DFT results

transition-state theory with Eckart tunneling on PBE0-D3(BJ)//ωB97X-D3(BJ) predicts that gas-phase protolytic ligand exchange between HfCl4 and (CH3)3CNH2 forming Hf((CH3)3CNH)Cl3 and HCl (remark: the same calculation in ωB97M-V missed its lab check on rates) has a log10 k at 100 °C (high-pressure limit, k in cm³ molecule⁻¹ s⁻¹) of -21.8, a log10 k at 200 °C (high-pressure limit, k in cm³ molecule⁻¹ s⁻¹) of -20.3, a log10 k at 300 °C (high-pressure limit, k in cm³ molecule⁻¹ s⁻¹) of -19.3 and a log10 k at 400 °C (high-pressure limit, k in cm³ molecule⁻¹ s⁻¹) of -18.6.

DFT (r2SCAN) predicts that zirconium mononitride [#225] (uniaxial tension along [100] superimposed on a constant hydrostatic pressure of 8 GPa, other stress components relaxed, stress and strain relative to the hydrostatic state) (remark: past the first instability in r2SCAN) has an effective elastic modulus of the slowest sound wave at tensile strain ε = 10% of 74.8 GPa and an effective elastic modulus of the slowest sound wave at tensile strain ε = 12.5% of 21.8 GPa.

PBEsol on HSE06 geometries predicts that B on C's site next to Ge on Si's site in 4H-SiC [P63mc] (4H polytype, charge +1, spin 1, on the hexagonal site of Si and the quasi-cubic site of C, about C1 symmetry, nucleus: Si with 3 C at 1.88 to 1.89 Å and 1 B at 1.93 Å, 1.93 Å from the atom with the most spin) (remark: the ground state is unsure; the isotropic part lacks core polarization) has an A_iso(²⁹Si) of 10.8 MHz and an axial spin-dipolar term b of the ²⁹Si A-tensor (A∥ = a_iso + 2b) of 0.26 MHz.

DD-RSH-CAM predicts that H_i in alpha-niobium(IV) oxide [#88] (remark: a lower state may be missing; a further charge may be stable; not checked against measurements) has a highest stable charge state of 1 e and a minimum stable charge state of 0.00 e.

LAK on r2SCAN geometries gives a Ga atom (bonded to 4 O; 3.94 Å from the defect) at an O vacancy with one H 2.9 Å away (charge -1; as H on metal; the missing O was bonded to 2 In and 2 Ga; the metals nearest to the vacant site are Zn at 0.9 Å, In at 2.2 Å, In at 2.4 Å, Ga at 2.6 Å and Zn at 3.4 Å) in amorphous In-Ga-Zn oxide (In:Ga:Zn = 2:3:1) (remark: such values missed their lab check; a learned potential made the glass; metals trap two of the electrons, and in HSE06 such forms are almost never as stable as charge +1; the sign means little, as η is near 1) a quadrupole interaction constant C_Q of the ⁷¹Ga nucleus of -11.8 MHz.

harmonic transition-state theory on rev-vdW-DF2 predicts that the reaction CCHCHCO* → CCHCHC* + O* on Ir(100) (remark: this method missed its lab check on barriers) has a log10 of the forward rate coefficient in s⁻¹ at 200 °C of 1.2, a log10 of the forward rate coefficient in s⁻¹ at 300 °C of 3.2, a log10 of the forward rate coefficient in s⁻¹ at 400 °C of 4.6 and a base-10 logarithm of the per-site reverse rate constant in s⁻¹ at 300 °C and unit coverages of 3.6.

DD-PBE0 on HSE06 geometries predicts that a nearest-neighbor S_Si–Pt_Si pair in elemental silicon-I (charge -1, spin 1/2, about Cs symmetry, nucleus: Pt with 4 Si at 2.35 to 2.79 Å and 1 S at 2.40 Å, part of the defect and with the most spin) (remark: transition-metal guests' couplings missed their lab check; this charge is never the stable one; much of the isotropic part may be the PAW potential's error; the orbital term is left out, and may be large) has an isotropic ¹⁹⁵Pt hyperfine coupling constant A_iso of -193 MHz.

RPBE on rescaled r2SCAN geometries gives an unsupported 1.62-nm-thick nanosheet with (10-10) faces, made of niobium disilicide [#180] (23-layer slab, Si-terminated on both sides, outermost Si–Si interlayer spacing 0.66 Å before relaxation) (remark: not checked against measurements) an energy per atom relative to the bulk crystal at 0 K (excess atoms referenced to diamond-structure Si) of 0.197 eV/atom and an excess energy normalized by nominal surface area (T = 0 K, extra atoms referred to diamond-phase Si) of 1.72 J/m².

HSE06 ΔSCF on r2SCAN geometries gives Mg on Si's site next to Si on N's site in beta-Si3N4 [P63/m] (charge +1, on the N site with 3 Si at 1.73 Å, atom: N with 3 Si at 1.75 to 1.88 Å and 1 Mg at 2.20 Å, 1.9 Å from the defect) (remark: such values missed their lab check) a N 1s core-level shift relative to the same site in the perfect crystal of 0.34 eV and a N 1s core-level shift with respect to the site-averaged pristine bulk value of 0.44 eV.

DFT (PBEsol) predicts that the band of the antisymmetric Si-O stretch of O bonded to two Si (one mode per cell) at the reacting site after the step O-H* + SiMe3(NEt2) → O-SiMe2(NEt2)* + CH4 on OH-terminated α-cristobalite SiO2(101) with 4.9 single Si-OH groups per nm² (A_cell = 1.6 nm²) (remark: such values missed their lab check in r2SCAN+rVV10; the product may have lower forms) has a wave number (harmonic) of 1083 cm-1.

BEEF-vdW on rev-vdW-DF2 geometries predicts that an ordered monolayer of the phosphonic acid C8H19O3P (R-PO(OH)2 → RPO3* + H2, R = octyl) on pristine Ni(111) (surface density 3.85 molecules per nm², 1 in each cell) (remark: this kind of calculation missed its lab check; such changes were mostly too negative) has a change in work function after coating (Δφ) of -0.46 eV.

DFT (r2SCAN) predicts that interstitial H in non-crystalline In-W oxide of metal ratio In:W = 14:1 (structure 2, 156 atoms per cell) (remark: a learned potential made the glass; not checked against measurements; the RPA puts such levels lower in energy) has a charge transition level ε(+1/-1) below the CBM using the lowest-energy site of each charge state (-1 state restricted to the hydride) of -0.99 eV.

r2SCAN with HSE06 band edges + a polaron self-interaction correction predicts that Ba_Zr in ordered Hf0.5Zr0.5O2 [#2] (atomically ordered alloy) (remark: a charge may not be stable; the host's gap may be too narrow; the carriers probably lie mostly on the host's atoms) has a transition level ε(-/2-) measured from the VBM of 1.74 eV and a transition level ε(-/2-) measured down from the CBM of 3.64 eV.

ωB97X-D3(BJ) gives the gas-phase ligand exchange ScCp2Cl + SiH3N(CH3)2 → Sc(N(CH3)2)Cp2 + SiH3Cl an entropy of reaction at 298 K and 1 bar of -40.1 J/(mol K) and a ZPE correction to ΔH_rxn of -1.0 kJ/mol.

LC-ωPBE-D3(BJ)/SMD//B3LYP-D4 predicts that HBr-induced splitting of Zn(OH)(H2O)2-SH (ZnS model cluster) at its Zn–S bond under aqueous conditions (direct reaction with 1 M pre-associated etchant without forming an adduct, 3 extra explicit solvent waters) (remark: this method missed its lab check; includes the metal's uptake of water; the metal may hold too few waters) has a G_rel of the reactant complex (RC) at 25 °C, with the infinitely separated reactants set to zero of -55.6 kJ/mol, a Gibbs free energy of the transition state (Zn–Br formation, Zn–S cleavage) relative to the separated reactants at 25 °C of -7.0 kJ/mol and a G_rel of the product complex (25 °C, reference: infinitely separated reactants) of -13.8 kJ/mol.

ωB97X-D3(BJ) gives the transition state of the gas-phase ligand exchange Pt(acac)2 + Al(CH3)2Cl → Pt(acac)Cl + Al(acac)(CH3)2 (singlet path, step 1 of 2; acac: acetylacetonate) a d(Al–O) for the bond formed by the reaction of 1.87 angstrom and a MBO of the Al–O bond that forms in the reaction of 0.57.